First-principles data

Task: estimate the r2SCAN+D4 result for BrCdHgSb (Pmma).
Answer: electron effective mass 0.22 m_e

Q: What does r2SCAN+U give for IrNiO₆Sr₂ (C2/m)?
A: The electron effective mass is 2.42 m_e.

Q: What does r²SCAN give for CuCdSi3As5 (P1)?
A: The electron effective mass is 0.19 m_e.

Q: What does r²SCAN give for AsGa₃S₃ (Amm2)?
A: The electron effective mass is 0.21 m_e.

Q: What does r²SCAN give for tetragonal double perovskite AgAuCl₆Cs₂?
A: The electron effective mass is 0.75 m_e.

Task: estimate the r2SCAN+D4 result for IPTh (Pmmn).
Answer: electron effective mass 1.53 m_e

Q: What does r²SCAN give for ClLuTe (Cmcm)?
A: The electron effective mass is 0.70 m_e.

Q: What does r²SCAN give for CsS₃Ta (P6₃mc)?
A: The electron effective mass is 1.79 m_e.

Task: estimate the r2SCAN+rVV10 result for tetragonal rutile O₂Sn.
Answer: electron effective mass 0.22 m_e
Experiment gives it an electron mass of 0.3 m_e (density-of-states).

Q: What does r²SCAN give for K₂P₃ (Fmmm)?
A: The electron effective mass is 0.66 m_e.

Task: estimate the r²SCAN result for BaO (P6₃/mmc).
Answer: electron effective mass 0.63 m_e
In experiments on BaO (phase not stated), the electron mass is 0.86 m_e (500 to 700 K, polaron, Hall mobility).

Task: estimate the r²SCAN result for O₁₀Pb₂RbTa₃ (Amm2).
Answer: electron effective mass 0.61 m_e

Q: What does r²SCAN give for Ca3PbS4 (Cmmm)?
A: The electron effective mass is 0.51 m_e.

Q: What does r²SCAN give for BaLiP (P6₃/mmc)?
A: The electron effective mass is 0.46 m_e.

Task: estimate the r²SCAN result for CaMgSn2O6 (R3).
Answer: electron effective mass 0.35 m_e

Task: estimate the r2SCAN+rVV10 result for CrNa₂Se₂ (Ibam).
Answer: electron effective mass 4.36 m_e